First-principles data

We ran DFT (LDA) on TaCo2 [No. 227] and found that its DOS at E_F is 1.736 states/eV per atom and its maximum local spin moment is 0.026 μB. We ran DFT (LDA) on SrNbO3 [No. 221] (on the lattice of SrTiO3) and found that its DOS at E_F is 0.204 states/eV per atom. We ran DFT-r2SCAN on CuZnSn2O6 [R3] and found that its DOS at E_F is 0.490 states/eV per atom, its spin polarization ratio near the Fermi energy is -100 % and its maximum local spin moment is 0.686 μB. We ran LAK on CoAg [R-3m] (at 12 GPa) and found that its DOS at E_F is 0.416 states/eV per atom, its mean magnitude of the group velocity on the Fermi surface is 6.564 10⁵ m/s, its spin polarization ratio near the Fermi energy is -41.16 % and its maximum local spin moment is 2.039 μB. When ScAg4 [I4/m] (at 8 GPa) is calculated with DFT-PBEsol, the DOS at E_F is 0.327 states/eV per atom. We ran LAK on HfZrN [No. 65] (at 4 GPa) and found that its DOS at E_F is 0.392 states/eV per atom. When Si5Ge2CSn2 [No. 44] is calculated with DFT-r2SCAN, the DOS at E_F is 0.124 states/eV per atom. We ran DFT-r2SCAN on ordered TiSi0.5Ge0.5 [No. 47] (at 5 GPa) (remark: doubtful) and found that its DOS at E_F is 0.456 states/eV per atom. We ran optB88-vdW on WReS2Se2 [No. 187] (at 6 GPa) (remark: doubtful) and found that its DOS at E_F is 0.399 states/eV per atom. We ran DFT-PBEsol on ordered Ba0.5Sr0.5TaO3 [No. 123] (+1.6% uniaxial strain along [100]) (remark: doubtful: the k-mesh, or the interpolation on it, may be too coarse) and found that its DOS at E_F is 0.233 states/eV per atom. When CoPd3Si4 [Pm] is calculated with DFT-PBEsol, the DOS at E_F is 0.269 states/eV per atom. When Ti2TaNbSi2Ge2 [Pmm2] (-1% biaxial strain in the (010) plane) is calculated with DFT-PBE, the DOS at E_F is 0.484 states/eV per atom, the E_strain is 3.783 meV atom⁻¹ and the mean in-plane normal stress in the tension-positive convention is -3.823 GPa.